DFT results

We ran r2SCAN on Ta3Nb2Mo (P21/m) and found that its L* value is 77, its colour parameter a* is 2, its b* is 0.00 and its CIELAB chroma C* is 2. When HfNiGa₄ (Cmcm) is calculated with r2SCAN, the L* value is 82, the colour parameter a* is -1, the b* is 1 and the CIELAB chroma C* is 1.